Task: estimate the BEEF-vdW result for Sr$_{2}$BN$_{2}$Br (R-3m, rhombohedral).
Answer: enthalpy of formation -1.5 eV/atom

Task: estimate the SevenNet-l3i5+D3(BJ) (machine-learned potential) result for AlZn$_{2}$AgS$_{2}$O$_{2}$ (Fmm2, orthorhombic).
Answer: enthalpy of formation -1.2 eV/atom

Q: What does GGA-PBEsol give for La2Ti4Co3Ir (Amm2)?
A: The enthalpy of formation is -0.4 eV/atom.

Q: What does GGA-PBEsol give for Cu$_{3}$Ge (Pm-3m, cubic)?
A: The enthalpy of formation is 0.0 eV/atom.

Q: What does GGA-PBEsol give for YSeF (Pnma, orthorhombic)?
A: The enthalpy of formation is -2.9 eV/atom.

Task: estimate the r²SCAN result for Ba2ReH7 (Cm).
Answer: enthalpy of formation -0.5 eV/atom

Task: estimate the r²SCAN result for La2Sc2InN5 (R3m).
Answer: enthalpy of formation -1.3 eV/atom

Task: estimate the vdW-DF2 result for LiYSTe (R-3m, rhombohedral).
Answer: enthalpy of formation -1.8 eV/atom